First-principles data

| Formula | Functional | Remark | Valence band lineup (film measured from the substrate) [eV] | Conduction band lineup (film measured from the substrate) [eV] |
|---|---|---|---|---|
| Pmc21 AlGaN2(110) [wurtzite (10-10)] on P-3m1 CaMg2N2(0001), fit 2 | r2SCAN+rVV10 with HSE06 band edges | - | -1.27 | -0.190 |
| F-43m InP (110)/P4/nmm PrSF (001) | r2SCAN+rVV10 with HSE06 band edges | 4f levels left out | 1.66 | 0.969 |
| P-3m1 MgCl2 (0001)/Fd-3m Si (110) | r2SCAN+rVV10 with HSE06 band edges | - | -3.74 | 2.14 |
| F-43m LiZnP (110)/Ibam SiSe2 (100), lattice match 2 | r2SCAN+rVV10 with HSE06 band edges | - | 1.88 | 1.07 |
| F-43m BAs(110) on Pn-3m Cu2O(110) | r2SCAN+rVV10 with HSE06 band edges | - | 0.337 | 0.140 |
| P4/nmm SnO (001)/Pm-3m Rb3AuO (100) | r2SCAN+rVV10 with HSE06 band edges | - | 1.16 | 0.428 |
| Pnma GdScO3(110) on P63mc ZnO(10-10) | r2SCAN+rVV10 with HSE06 band edges | 4f levels left out | -1.02 | 2.74 |
| P-4m2 InGaP2 (100) [zincblende (110)]/Pnma CaZrO3 (001) | r2SCAN+rVV10 with HSE06 band edges | - | 2.97 | -0.882 |
| P4/nmm Ba2OTe (001)/Pm-3m Ca3BiN (100) | r2SCAN+rVV10 with HSE06 band edges | - | -2.38 | -0.677 |
| P3121 Se (10-10)/I-42d CuBS2 (103) | r2SCAN+rVV10 with HSE06 band edges | - | 0.0777 | -1.08 |
| Fm-3m CaTe (100)/P-3m1 CaMg2Bi2 (10-11) | r2SCAN+rVV10 with HSE06 band edges | - | -1.58 | -0.131 |
| I-42d AgInS2 (101)/P4mm BaTiO3 (110), lattice match 2 | r2SCAN+rVV10 with HSE06 band edges | - | 2.06 | 0.226 |
| I4/m Ba2CaWO6 (001)/Cmc21 Sr2Nb2O7 (010) | r2SCAN+rVV10 with HSE06 band edges | - | 1.18 | 1.37 |
| Pna21 BeSiN2 (100)/Fm-3m CoO (100) | r2SCAN+rVV10 with HSE06 band edges | - | -0.926 | 1.96 |
| Ibam SiS2 (110)/Fm-3m HfO2 (110), lattice match 2 | r2SCAN+rVV10 with HSE06 band edges | - | -0.917 | -2.47 |
| P63/mmc BN (0001)/P-3m1 CaMg2Sb2 (0001), lattice match 2 | r2SCAN+rVV10 with HSE06 band edges | - | -3.79 | 0.557 |
| R-3m KLaO2(10-14) on Fm-3m CaO(100) | r2SCAN+rVV10 with HSE06 band edges | - | -0.145 | -0.327 |
| Pm-3m RbHgF3 (100)/Fm-3m CaS (100) | r2SCAN+rVV10 with HSE06 band edges | - | -1.15 | -2.32 |
| P31c Si3N4 (10-10)/R-3m KErS2 (10-14) | r2SCAN+rVV10 with HSE06 band edges | 4f levels left out | -0.649 | 2.30 |
| I41/amd YVO4 (100)/P63/mmc MoTe2 (0001) | r2SCAN+rVV10 with HSE06 band edges | - | -3.37 | -0.121 |
| P-4m2 AlInAs2 (100) [zincblende (110)]/Pn-3m Cu2O (110) | r2SCAN+rVV10 with HSE06 band edges | - | 0.423 | -0.131 |
| P-31m CdAs2O6 (10-12)/Pnma Mg2SiO4 (010) | r2SCAN+rVV10 with HSE06 band edges | - | -0.111 | -2.67 |
| Pmn21 Cu2MgSiS4(010) on I4/mmm Bi2O2Se(101) | r2SCAN+rVV10 with HSE06 band edges | - | -0.492 | 1.67 |
| Pnma LaYO3 (100)/P63/mmc SrAgP (10-12) | r2SCAN+rVV10 with HSE06 band edges | - | -3.63 | 1.78 |
| Pnnm OsP2(101) on F-43m GaAs(110), fit 2 | r2SCAN+rVV10 with HSE06 band edges | - | -0.0506 | 0.0204 |
| P3221 SiO2(10-11) on R3m GeTe(11-20), fit 2 | r2SCAN+rVV10 with HSE06 band edges | - | -4.49 | 2.67 |
| P63/mmc BN(0001) on R-3 MgTiO3(0001) | r2SCAN+rVV10 with HSE06 band edges | - | -0.419 | -0.168 |
| Pm-3m CsAu(110) on R-3 ZnTiO3(10-14) | r2SCAN+rVV10 with HSE06 band edges | - | 2.69 | -1.00 |
| I4/mmm SrO2 (001)/P21/c La2SiO5 (010) | r2SCAN+rVV10 with HSE06 band edges | - | 0.544 | -0.993 |
| P63/mmc MoS2 (0001)/P31c Si3N4 (10-10) | r2SCAN+rVV10 with HSE06 band edges | - | -0.0125 | -4.71 |
| Fd-3m ZnGa2O4(100) on Fdd2 Sr3As4(110) | r2SCAN+rVV10 with HSE06 band edges | - | -3.60 | -0.317 |
| Fd-3m Ge(100) on Pnma BiCuS2(001) | r2SCAN+rVV10 with HSE06 band edges | - | 1.16 | 0.629 |